Computed values

Q: What does PBEsol+SOC give for δ-WN (P-6m2)?
A: The mean density of states in a window of roughly ±0.4 eV centred on EF is 0.529 states/eV per atom.